Simulation summary

a Si dangling bond (backed by two C and one N) with added Br near the interface of nitrided SiO2 on 4H-SiC(11-20), 0.7 Å into the 4H-SiC from interface 2 / HISS (remark: one site in one model; the site was built around H, so may be tight; a lower structure may be missing; not checked against measurements) / passivation reaction energy (negative if exothermic) exchanging atoms with Br2 molecules (Fermi level at mid-gap of 4H-SiC): -1.79 eV / passivation reaction energy (negative if exothermic) from HBr, releasing 1/2 H2 (Fermi level at mid-gap of 4H-SiC): -1.23 eV